Calculated properties

gas-phase dissociative electron attachment e⁻ + ZnCl(dmp) → ZnCl⁻ + dmp, dmp: 3-dimethylaminopropyl by PBE0-D3(BJ)//ωB97X-D3(BJ) (remark: not checked against measurements) -> minimum energy thermochemically required for the reaction at 0 K 1.38 eV
gaseous Ru(EtCp)Me⁻, doublet, anion of: (ethylcyclopentadienyl)(methyl)ruthenium by ωB97X-D3(BJ) (remark: a ground state's spin is unsure) -> ZPVE 4.739 eV
monoclinic HfO<sub>2</sub> [#14], nitrogen interstitial defect adjacent to a nitrogen interstitial defect (N<sub>i</sub>–N<sub>i</sub>), charge +1, spin 1/2, about C1 symmetry, nucleus: N with 1 N at 1.31 Å, 1 O at 1.44 Å and 3 Hf at 2.31 to 2.64 Å, part of the defect, 1.31 Å from the atom with the most spin by PBEsol on HSE06 geometries (remark: this charge is never the stable one) -> a<sub>iso</sub>(¹⁴N) 15.9 MHz, ¹⁴N anisotropic hyperfine constant b (A∥ = a + 2b) 15.1 MHz, ¹⁴N nuclear quadrupole coupling constant 5.31 MHz, ∫(ρ↑ − ρ↓) dV over the atom's Voronoi cell 0.262 electrons
a-InGaZnO<sub>4</sub> (cooling rate 270 K/ps), O atom (bonded to 1 Ga and 2 Zn; 2.48 Å from the defect) at interstitial H (charge +1; as a hydroxyl; nearest metals Ga at 2.4 Å, In at 2.6 Å, In at 2.8 Å, Zn at 2.9 Å and Ga at 3.1 Å) by r2SCAN (remark: not checked against measurements; a learned potential made the glass; without the cell's charged background, about 0.2 eV higher per unit of positive charge; with the core hole its sign may differ) -> initial-state oxygen 1s core-electron binding energy minus its mean value in the film without defects -0.73 eV, O 1s BE shift (initial state only, same atom, defective minus pristine) 0.07 eV
gaseous BH(OtBu)⁺, singlet, cation of: (tert-butoxo)hydridoboron by ωB97X-D3(BJ) -> distance between the central B atom and a coordinating H atom 1.175 Å, interatomic distance d(B-O) 1.209 Å, angle subtended at B by H and O 180 degrees
HfSiO4 [I41/amd], interstitial P by DD-RSH-CAM (remark: a lower state may be missing; a further charge may be stable; this method missed its lab check) -> max. stable charge state q 5 e
amorphous In-Zn-O with In:Zn = 2:1, O atom (bonded to 4 In; 2.78 Å from the defect) at an O vacancy holding one H (charge +1; as H on metal; the missing O was bonded to 3 In; nearest metals In at 2.0 Å, In at 2.1 Å, In at 2.8 Å, In at 3.3 Å and In at 3.7 Å) by HSE06 on r²SCAN geometries (remark: such values missed their lab check; a learned potential made the glass) -> nuclear quadrupole coupling constant C_Q of ¹⁷O -1.58 MHz
polar orthorhombic (Pca21) HfO2 with Te on 12.5% of the cation sites, stress-free, one quasi-random Hf28Te4O64 cell by HSE06 (remark: not checked against measurements) -> theoretical E<sub>g</sub> (counting any defect levels) 4.56 eV
clean Rh(111), F atom (bonded to C; one of 3 alike) of intact adsorbed CF3, adsorbate coverage of 1.01 per nm² by r²SCAN on r²SCAN+rVV10 geometries -> net Bader charge of the fluorine atom in the ground state -0.68 e, Bader charge on core-ionised F, counting the hole's positive charge 0.02 e, increase in the adsorbate's Bader electron population with the core hole (an overestimate of the charge transfer) 0.46
amorphous Ga-Zn-O with Ga:Zn = 1:1, Zn atom (with a share of the trapped electrons; neighbours O at 2.00, 2.01 and 2.06 Å; nearest metal Ga at 2.56 Å; 1.79 Å from the defect) at an O vacancy (charge 0; the missing O was bonded to 1 Ga and 3 Zn; nearest metals Zn at 1.5 Å, Ga at 1.7 Å, Zn at 1.8 Å, Zn at 2.5 Å and Ga at 3.3 Å) by HSE06 on r²SCAN geometries (remark: such values missed their lab check; a learned potential made the glass; the sign means little, as η is near 1) -> C_Q(⁶⁷Zn) 16.3 MHz, asymmetry parameter of the nuclear quadrupole interaction 0.99
metathesis reaction CuI + Zn(C<sub>2</sub>H<sub>5</sub>)<sub>2</sub> → Cu(C<sub>2</sub>H<sub>5</sub>) + Zn(C<sub>2</sub>H<sub>5</sub>)I in the gas phase by ωB97X-D3(BJ) -> entropy of reaction at 298 K and 1 bar 6.7 J/(mol K), vibrational zero-point term in Δ<sub>r</sub>H 0.1 kJ/mol
Cu(100) with one Cu atom 1.8 Å below the surface replaced by O, oxygen relaxes away from the ideal site by rev-vdW-DF2 (remark: metastable, as the impurity lies over 1 eV lower away from the site) -> height h of O above the top atoms of the bare surface -2.67 Å, displacement Δr of O from its nominal lattice site 0.91 Å, nearest O–Cu separation 2.02 Å, Bader charge on O -0.97 e, maximum displacement of the host atoms 0.23 Å